When a neutral N interstitial defect (N_i) in NbPt12Zn3 in P4/mmm (32-atom supercell, referenced to the pure elements) is calculated with r2SCAN+SOC (remark: doubtful: it includes the strain energy of another functional's geometry), the E_f is 2.6 eV.

We ran HSE06 hybrid DFT on a neutral V-on-Ti antisite (6-fold site) in Ti3VC2 in P63/mmc (48-atom cell, from the pure elements) (remark: doubtful: it includes the strain energy of another functional's geometry) and found that its E_f is -0.2 eV.

We ran SevenNet-l3i5 (machine-learned potential) on a neutral O vacancy (V_O) (site 3 of 4) in Cs2Li2TiO4 in P-1 (36-atom supercell, referenced to the pure elements) and found that its E_f is 6.0 eV.

We ran WC on a neutral Cu interstitial defect (Cu_i) in Na3HgF6 in R3 (30-atom supercell, referenced to the pure elements) (remark: doubtful: it includes the strain energy of another functional's geometry) and found that its E_f is -3.7 eV.

We ran PET-MAD-S 1.6 (machine-learned potential) on the neutral N self-interstitial (N_i) in Ta4Nb4CN3 in P3m1 (48-atom supercell, referenced to the pure elements) and found that its E_f is -2.7 eV.

We ran DFT-LDA on a neutral Te vacancy (V_Te) in AgInTe2 in P-4m2 (32-atom supercell, referenced to the pure elements) and found that its E_f is 2.2 eV.

When a neutral Ge vacancy (V_Ge) in SrNiSn2Ge in I4mm (25-atom supercell, referenced to the pure elements) is calculated with HSE06 hybrid DFT (remark: doubtful: it includes the strain energy of another functional's geometry), the E_f is 1.1 eV.

When a neutral As vacancy in La2AsSe in P4/mmm (32-atom cell, from the pure elements) is calculated with r2SCAN meta-GGA, the E_f is 4.3 eV.

When a neutral Fe vacancy (V_Fe) (site 2 of 2) in Fe4PtPd3 in Pmma (32-atom supercell, referenced to the pure elements) is calculated with MACE-MPA-0 (machine-learned potential), the E_f is 1.1 eV.

We ran r2SCAN meta-GGA on a neutral Ti vacancy (V_Ti) in TiCuAl6 in Cmmm (32-atom supercell, referenced to the pure elements) and found that its E_f is 2.6 eV.

When a neutral N vacancy in SnGe2N4 in I-42d (28-atom cell, from the pure elements) is calculated with r2SCAN meta-GGA, the E_f is 2.0 eV.

We ran HSE06 hybrid DFT on a neutral O interstitial defect (O_i) in ordered Sn0.4Ge0.6 in Cm (30-site supercell, μ_Sn at the Sn-rich limit) (remark: doubtful: it includes the strain energy of another functional's geometry) and found that its E_f is -1.6 eV.

When a neutral Hf-on-Mg antisite in MgHfPd2 in P63/mmc (32-atom cell, from the pure elements) is calculated with PET-OMat-S (machine-learned potential), the E_f is 0.4 eV.

When a neutral Y vacancy (V_Y) in Y2Sc2GaN5 in R-3m (30-atom supercell, referenced to the pure elements) is calculated with DFT-LDA (remark: doubtful: it includes the strain energy of another functional's geometry), the E_f is 9.2 eV.

We ran HSE06 hybrid DFT on a neutral Se vacancy (V_Se) (site 8 of 8) in ordered Cd0.875Zn0.125Se in Cm (32-atom supercell, referenced to the pure elements) and found that its E_f is 3.0 eV.

When a neutral Mg vacancy (V_Mg) (next to 1 S and 3 Te) in Mg2Zn5STe6 in R3m (42-atom supercell, referenced to the pure elements) is calculated with r2SCAN+rVV10 (remark: doubtful: it includes the strain energy of another functional's geometry), the E_f is 4.0 eV.

When a neutral Se vacancy (V_Se) (site 5 of 5) in ordered Hf0.8Ti0.2Se2 in P-3m1 (45-atom supercell, referenced to the pure elements) is calculated with GAM (remark: doubtful: it includes the strain energy of another functional's geometry), the E_f is 2.5 eV.

We ran HSE06 hybrid DFT on a neutral Cu vacancy (V_Cu) in Tl2Cu2HfSe4 in C2/m (27-atom supercell, referenced to the pure elements) (remark: doubtful: it includes the strain energy of another functional's geometry) and found that its E_f is 1.0 eV.

When a neutral Sb vacancy (V_Sb) (site 1 of 2) in MgSb4Te7 in P-3m1 (48-atom supercell, referenced to the pure elements) is calculated with r2SCAN meta-GGA (remark: doubtful: it includes the strain energy of another functional's geometry), the E_f is 1.7 eV.

We ran PET-OMAD-S (machine-learned potential) on a neutral Si vacancy (V_Si) (site 5 of 5) in Ge2Si9C in Cm (36-atom supercell, referenced to the pure elements) and found that its E_f is 2.0 eV.

We ran r2SCAN+SOC on a neutral Ti vacancy (Vac_Ti) (site 3 of 4) in ZrTi4VN6 in P1 (36-atom supercell, referenced to the pure elements) (remark: doubtful: it includes the strain energy of another functional's geometry) and found that its E_f is 2.9 eV.

When a neutral Ga-on-Mn antisite defect (Ga_Mn) in MnFeGa2 in P4/mmm (32-atom supercell, referenced to the pure elements) is calculated with DFT (PBEsol), the E_f is 0.9 eV.

When a neutral Sn-on-Mg antisite (next to 12 Mg) in Mg14YSn in P-6m2 (32-atom cell, from the pure elements) is calculated with AM05 (remark: doubtful: it includes the strain energy of another functional's geometry), the E_f is -0.3 eV.

When a neutral Mo vacancy (V_Mo) (site 2 of 4) in TaMo15 in Pm-3m (32-site supercell, μ_Ta at the Ta-rich limit) is calculated with PET-MAD-S 1.6 (machine-learned potential), the E_f is 2.9 eV.

When a neutral Ag-on-Mg antisite defect (Ag_Mg) in Ba3MgAg2 in P4/mmm (24-atom supercell, referenced to the pure elements) is calculated with PET-OMat-S (machine-learned potential), the E_f is -0.3 eV.

When a neutral Te vacancy (V_Te) (site 1 of 2) in Y8SiBi3Te4 in R-3m (32-atom supercell, referenced to the pure elements) is calculated with MACE-MPA-0 (machine-learned potential), the E_f is 3.5 eV.

We ran r2SCAN+rVV10 on a neutral Xe interstitial defect (Xe_i) in Ca2TiO4 in Fddd (28-atom supercell, referenced to the pure elements) (remark: doubtful: it includes the strain energy of another functional's geometry) and found that its E_f is 4.1 eV.

We ran DFT-LDA on a neutral H interstitial defect (H_i) in ScInGaN3 in C2/m (24-atom supercell, referenced to the pure elements) (remark: doubtful: it includes the strain energy of another functional's geometry) and found that its E_f is 1.2 eV.

When a neutral Sn-on-Te antisite defect (Sn_Te) (3-fold site) in SnSTe in R3m (24-atom supercell, referenced to the pure elements) is calculated with DFT-LDA (remark: doubtful: it includes the strain energy of another functional's geometry), the E_f is -0.1 eV.

We ran optB88-vdW on a neutral Ba vacancy (V_Ba) (next to 4 Ba and 4 Sr) in ordered Ba0.75Sr0.25 in Cmcm (32-site supercell, μ_Sr at the Sr-rich limit) (remark: doubtful: it includes the strain energy of another functional's geometry) and found that its E_f is 1.0 eV.

We ran r2SCAN meta-GGA on a neutral Zr vacancy (V_Zr) in YZrAs in I4/mmm (30-atom supercell, referenced to the pure elements) and found that its E_f is 0.6 eV.

When a neutral Al vacancy (V_Al) in Ga2AlN2P in Imm2 (30-atom supercell, referenced to the pure elements) is calculated with HSE06 hybrid DFT, the E_f is 4.0 eV.